{"formula": "bare (001)-oriented monoclinic HfO2 surface", "case": "ordered monolayer of the phosphonic acid C8H19O3P (R-PO(OH)2 → RPO3H* + H*, R = octyl, H* on a surface anion), grafting density 3.79 molecules/nm², 1 per simulation cell", "xc": "rev-vdW-DF2", "remark": "not checked against measurements", "reaction energy per molecule (from the uncoated surface and the gas, negative if favourable) [eV]": -3.98, "reaction energy per area (from the uncoated surface and the gas, negative if favourable) [eV/nm²]": -15.1}
{"formula": "gas-phase dissociative ionization e⁻ + Ti(C5Me5)(OMe)3 → Ti(C5Me5)(OMe)2 + OCH3⁺ (rearranged) + 2 e⁻", "xc": "B2GP-PLYP-D3(BJ)//ωB97X-D3(BJ)", "remark": "not checked against measurements", "thermochemical threshold energy at 0 K [eV]": 11.07}
{"formula": "clean (110) surface of molybdenum", "case": "reaction C4H9S* → C4H9* + S* at a full inhibitor layer of butanethiol (bound by BuSH → C4H9S* + ½ H2; 5.9 per nm²), supercell area of 1.54 nm²", "xc": "transition-state theory on optB88-vdW//r²SCAN+rVV10", "remark": "r2SCAN+rVV10 missed its lab check on layers' densities and losses; a structure isn't fully relaxed; the loss may only thin the layer; the product can fall back, so it assumes a further step that takes 1 s; the products may lie far above their lowest places", "log10 of the net rate per site in s⁻¹, ignoring competing reactions (150 °C)": -0.7, "log10 of the net rate per site in s⁻¹, ignoring competing reactions (250 °C)": -0.6, "log10 of the net rate per site in s⁻¹, ignoring competing reactions (350 °C)": -0.5, "log10 of the net rate per site in s⁻¹, ignoring competing reactions (450 °C)": -0.4}
{"formula": "interstitial Cu at the Σ5 (001) twist grain boundary in diamond-cubic Si", "case": "charge state q = +1, one solute per 1.48 nm² of boundary", "xc": "GGA-PBEsol", "remark": "not checked against measurements; no finite-size charge correction", "segregation energy from an interstitial site in bulk Si (negative if bound) (most stable site) [eV]": -0.61}
{"formula": "ionizing electron–RuCl2(CO)2 collision producing RuCl2(CO) + CO⁺ + 2e in the gas phase", "xc": "r²SCAN-D4//ωB97X-D3(BJ)", "remark": "not checked against measurements", "thermochemical threshold energy at 0 K [eV]": 15.73}
{"formula": "α-cristobalite SiO2(101) with 4.9 single silanols per nm²", "case": "intact adsorbed ZrBr4, coverage 0.61 per nm²", "xc": "r²SCAN on r²SCAN+rVV10 geometries", "shift of the vacuum level by the adsorbate (relative to the adsorbate-free surface) [eV]": 0.32}
{"formula": "4H-SiC", "sg": "P63mc", "case": "vacancy of Si, 4H polytype, charge -2, spin 1, on the quasi-cubic site of Si, about Cs symmetry", "xc": "DD-PBE0 on HSE06 geometries", "remark": "such values missed their lab check; not fully relaxed; not corrected for spin contamination; values under 150 MHz may be the supercell's", "zero-field splitting D (spin-spin part only) [MHz]": 1758, "size of the zero-field splitting E (spin-spin part only) [MHz]": 128}
{"formula": "zincblende GeSi", "case": "nitrogen in an interstitial position", "xc": "HSE06 hybrid DFT", "remark": "a lower state may be missing; this method missed its lab check on levels", "emission width at 300 K (hole capture at charge -1) [eV]": 0.31}